Calculated properties

According to r²SCAN, orthorhombic Y5RhSn4 (space group Cmcm, no. 63) has a modulus of elasticity in shear of 36 GPa and an E of 91 GPa.
According to the study of doping limits (r2SCAN, against HSE06's band edges), orthorhombic BaTa2Se4 (space group Pbcm, no. 57) has a p-type Fermi-level pinning energy above the valence-band maximum of -1.84 eV and an n-type dopability limit below the conduction-band minimum (CBM) of 1.28 eV.
At the r²SCAN level, the rhombohedral Y3Pd2(21-31) surface (space group R-3, no. 148) shows a workfunction of 3.34 eV.
At the r²SCAN level, triclinic Sc6Nb3C8 (space group P1, no. 1) shows a volume of 13.0 A^3/atom.
At the r2SCAN+rVV10 level, tetragonal CdBe3Te4 (space group I-42m, no. 121) shows a crystal density of 5.38 g/cm^3, an energy above the convex hull of competing phases of 37 meV atom⁻¹ and an atomization energy per atom of 3.31 eV atom⁻¹.
According to HSE06+D3, hexagonal ZrF2 (space group P63/mmc, no. 194) has a volume of 13.3 A^3/atom.
At the r²SCAN level, hexagonal TiMnSi (space group P-62m, no. 189) shows a crystal density of 5.07 g/cm^3, an energy above the convex hull of competing phases of -94 meV atom⁻¹, an atomization energy per atom of 4.85 eV atom⁻¹ and a Fermi-level density of states of 0.44 per eV per atom.
According to RPBE, the monoclinic FeCoSi2(100) surface (space group P21, no. 4) has a RPBE ΔE_ads(*O) of -0.16 eV, an adsorption energy of CO calculated with the RPBE functional of -1.80 eV and an O adsorption energy minus CO adsorption energy (RPBE) of 1.64 eV.
At the r²SCAN level, triclinic Hf2Sn4Ta2O13 (space group P1, no. 1) shows a B_0 of 114 GPa.
At the r²SCAN level, Cs2AgPaTe4 (space group Fddd) shows a net spin moment of 0.00 μB per atom.
At the r2SCAN+rVV10 level, the monoclinic C2H6ON2(102) surface (space group P21/c, no. 14) shows a surface energy γ of 0.23 J m⁻².
At the r2SCAN+rVV10 level, the trigonal Lu2ZrN2(10-13) surface (space group P-3m1, no. 164) shows a workfunction of 2.91 eV.
At the the study of adsorption in HSE06+D4 (starting from r2SCAN's structures) level, the rhombohedral Hf3Pt2C2(0001) surface (space group R-3m, no. 166) shows an energy change on hydrogen adsorption using the HSE06 hybrid functional with Grimme's D4 dispersion of -0.45 eV.
At the r²SCAN level, rhombohedral Ba2NbVRe2O14 (space group R3, no. 146) shows a B_0 of 65 GPa.
According to r²SCAN, tetragonal Sr8Hf3Ge5O24 (space group I41/a, no. 88) has a net spin moment of 0.00 μB per atom.
According to r²SCAN, orthorhombic LaTiN2 (space group Pmmn, no. 59) has a volume of 14.0 A^3/atom.
At the r2SCAN+rVV10 level, the orthorhombic Cs3CaMgZnAs3(100) surface (space group Aem2, no. 39) shows a semi-local DFT ionization potential (IP) of 1.59 eV and an electron affinity χ from a semilocal functional of 0.31 eV.
According to r2SCAN+U, VSiO(PO4)2 (space group P4/ncc) has a crystal density of 3.04 g/cm^3 and an energy above the convex hull of competing phases of 6 meV atom⁻¹.
According to r²SCAN, the alpha-Co2Si(100) surface has a surface energy γ of 2.34 J m⁻².
According to r²SCAN, hexagonal AuScW2N4 (space group P63/mmc, no. 194) has a volume of 11.3 A^3/atom.
At the DD-r2SCANH with spin-orbit coupling level, orthorhombic WTeS (space group Cmc21, no. 36) shows an E_g^dir − E_g (DD-r2SCANH) of 0.31 eV.
At the DD-r2SCANH with spin-orbit coupling level, Pb2AlTaO6 (space group Fm-3m) shows an E_g^dir − E_g (DD-r2SCANH) of 0.00 eV.
According to the study of doping limits (r2SCAN+rVV10, against HSE06's band edges), tetragonal CuGa3As2Te2 (space group P-4m2, no. 115) has an n-type dopability limit below the conduction-band minimum (CBM) of 0.41 eV and a p-type Fermi-level pinning energy above the valence-band maximum of -0.41 eV.
At the PET-MAD level, the trigonal Ti2WC3(01-12) surface (space group P-3m1, no. 164) shows a machine learning force field (MLFF) energy of nondissociative N2 adsorption at MLFF-relaxed geometries of -0.30 eV.
According to r²SCAN, tetragonal Sc2GeSe (space group P4/nmm, no. 129) has a formation energy per atom of -1.36 eV atom⁻¹.
According to r2SCAN+rVV10, RbYHf2O6 (space group P21/m) has a formation energy per atom of -3.58 eV atom⁻¹.
At the r2SCAN+U level, orthorhombic FeVSi2O6 (space group Pbca, no. 61) shows a volume of 11.0 A^3/atom.
At the HSE level, triclinic BaGd12Cu3O23F (space group P1, no. 1) shows a formation energy per atom of -2.90 eV atom⁻¹.
At the r2SCAN+rVV10 level, cubic KNO3 (space group P4332, no. 212) shows a formation energy per atom of -1.01 eV atom⁻¹. In experiments on KNO3 (orthorhombic, Pnma), the formation enthalpy is -495 kJ/mol.
According to r²SCAN, LuCuSe2 (space group P2/m) has a donor level depth E_C − E_D (hydrogenic model) of 25.2 meV, a hydrogenic donor radius of 18.5 angstrom and a static dielectric constant for point-charge screening of 15.4.
According to r²SCAN, monoclinic Zr6Al4N3 (space group C2/m, no. 12) has a modulus of elasticity in shear of 96 GPa and an E of 238 GPa.
According to r²SCAN, monoclinic Lu2Hf3N6 (space group C2/m, no. 12) has a formation energy per atom of -1.92 eV atom⁻¹.